DFT results

With r2SCAN, we obtain for a Zn–Ge defect pair (Zn_Al–Ge_Al) in alpha-aluminum(III) oxide (in the q = 0 charge state) (remark: such values missed their lab check, which had only other elements) a mean initial-state Al 2p binding energy shift of 2 atoms at 2.8 Å from the defect centre, relative to the pristine crystal of -0.03 eV and a mean initial-state Al 2p binding energy shift of 3 atoms at 3.0 Å from the defect centre, relative to the pristine crystal of -0.02 eV. Calculations on a Li–B defect pair (Li_Al–B_Al) in 2H-aluminium nitride (in the q = -2 charge state) with r2SCAN (remark: such values missed their lab check, which had only other elements) yield an initial-state Al 2p core-level binding energy shift relative to the pristine crystal for an atom 4.1 Å from the defect center of -1.19 eV.